amorphous InGaZnO4, O atom (bonded to 1 In, 1 Ga and 1 Zn; 3.43 Å from the defect) at an O vacancy (charge 0; the missing O was bonded to 3 In; nearest metals In at 1.7 Å, In at 1.8 Å, In at 2.1 Å, Zn at 3.1 Å and In at 3.2 Å)
functional: HSE06 on r2SCAN geometries
remark: such values missed their lab check; a learned potential made the glass
quadrupole coupling C_Q of ¹⁷O: 4.99 MHz